Simulation summary

alpha-Al2O3 in R-3c, C on O's site next to a vacancy of O, charge -1, spin 1/2, about C1 symmetry, nucleus: Al with 5 O at 1.86 to 1.97 Å, with the most spin by hybrid DFT (HSE06) (remark: the isotropic part lacks core polarization) → isotropic ²⁷Al HFCC 330 MHz, ²⁷Al dipolar hyperfine coupling b (A∥ = a_iso + 2b) 20.0 MHz